DFT results

compound  space group  case  theory  result
NbMoSe4  P-3m1  -3% axial strain in the [11-20] direction  rev-vdW-DF2  V/N 21 Å³/atom
Mg6GeO8  Fm-3m  -  DFT-PBEsol  electron band mass 0.35 mₑ
ZrSn2S4Se2  C2/m  -1.5% (001) biaxial strain  r2SCAN+D3(BJ)  strain energy 5.225 meV/atom; average of the two in-plane principal stresses (tension taken as positive) -2.318 GPa
Cs4Pb4I3Cl9  Pm  +1% biaxial strain in the (100) plane  DFT-HSE06  calculated Eg 3.5 eV